rev-vdW-DF2 gives demicheleite-(Cl) (bismuth sulfochloride) a direction-averaged hole mass m_h (harmonic mean) of 0.748 m_e.
TASK predicts that orthorhombic O₂STeZr₂ (space group Imma, no. 74) has a direction-averaged hole mass m_h (harmonic mean) of 0.529 m_e.
N12 gives KLiTlSb (space group R3m) (remark: doubtful: the gap is so narrow that the bands may be inverted) a direction-averaged hole mass m_h (harmonic mean) of 0.421 m_e.
PBEsol predicts that tetragonal AgAl₃P₂Te₂ (space group P4̄m2, no. 115) has a direction-averaged hole mass m_h (harmonic mean) of 0.600 m_e.
r2SCAN gives cubic CaF₆Mn (space group Fm3̄m, no. 225) (remark: doubtful) a direction-averaged hole mass m_h (harmonic mean) of 5.508 m_e.
rev-vdW-DF2 gives monoclinic KRbSe₅ (space group Cm, no. 8) a direction-averaged hole mass m_h (harmonic mean) of 0.527 m_e.
PBEsol predicts that TiRuO3 (space group P21/m) (remark: doubtful) has a direction-averaged hole mass m_h (harmonic mean) of 3.292 m_e.
r2SCAN gives monoclinic AgInMg₂Se₄ (space group Cm, no. 8) (remark: doubtful) a direction-averaged hole mass m_h (harmonic mean) of 0.731 m_e.
HSEsol gives monoclinic BaO₃Pd (space group C2/m, no. 12) (remark: doubtful) a direction-averaged hole mass m_h (harmonic mean) of 2.392 m_e.
optB88-vdW gives monoclinic MoS₄Te₄W₃ (space group Cm, no. 8) a direction-averaged hole mass m_h (harmonic mean) of 1.025 m_e.
PBEsol+D3 predicts that Mg2Ge2PSb3 (space group C2) has a direction-averaged hole mass m_h (harmonic mean) of 0.108 m_e.
PBEsol predicts that MoW3Os2Te8 (space group P1) (remark: doubtful: the gap is so narrow that the bands may be inverted) has a direction-averaged hole mass m_h (harmonic mean) of 0.585 m_e.
SCAN+rVV10 predicts that monoclinic Mg₅S₄Se₂Sr (space group C2, no. 5) has a direction-averaged hole mass m_h (harmonic mean) of 0.539 m_e.
HSE06 predicts that Ba2Cu2Cr2TeS5 (space group Pm) (remark: doubtful) has a direction-averaged hole mass m_h (harmonic mean) of 0.996 m_e.
PBEsol gives monoclinic Br₂ClCs₂Hg₂I₃ (space group Pm, no. 6) (remark: doubtful) a direction-averaged hole mass m_h (harmonic mean) of 1.978 m_e.
r2SCAN+D4 predicts that GaCl (space group C2/m) has a direction-averaged hole mass m_h (harmonic mean) of 0.161 m_e.
r2SCAN predicts that orthorhombic AsAu₃Ba₆Sb₂ (space group Immm, no. 71) (remark: doubtful) has a direction-averaged hole mass m_h (harmonic mean) of 0.569 m_e.
PBEsol gives Na3Cu3P2Se4S4 (space group P1) a direction-averaged hole mass m_h (harmonic mean) of 0.976 m_e and an E_mix (ref. Na₃Cu₃P₂S₈ and Na₃Cu₃P₂Se₈, both P1) of 0.849 meV per atom.
PBEsol predicts that Cd3ZnTe4 (space group Pmc21) has a direction-averaged hole mass m_h (harmonic mean) of 0.183 m_e, a modulus of rigidity (Hill average) of 15.53 GPa, a polycrystalline Young's modulus (Hill) of 41.58 GPa, a Poisson's ratio (Voigt–Reuss–Hill average) of 0.339 and a longitudinal sound velocity v_l (polycrystalline) of 3.304 km s⁻¹.
SG4 gives monoclinic AlAuSSe (space group Cm, no. 8) (remark: doubtful) a direction-averaged hole mass m_h (harmonic mean) of 0.556 m_e.
HSE06+D3(BJ) gives tetragonal GeS₈Si₃ (space group I4̄2m, no. 121) a direction-averaged hole mass m_h (harmonic mean) of 0.896 m_e.
r2SCAN+D3(BJ) gives a nanosheet of monoclinic PtSSe₃Zr (space group Pm, no. 6) (3 layers) (remark: doubtful) a direction-averaged hole mass m_h (harmonic mean) of 0.722 m_e.
r2SCAN predicts that triclinic I₈Li₄PbSn (space group P1̄, no. 2) (remark: doubtful) has a direction-averaged hole mass m_h (harmonic mean) of 0.586 m_e.
HSEsol gives orthorhombic Hg₃MgSeTe₃ (space group Pmm2, no. 25) a direction-averaged hole mass m_h (harmonic mean) of 0.370 m_e.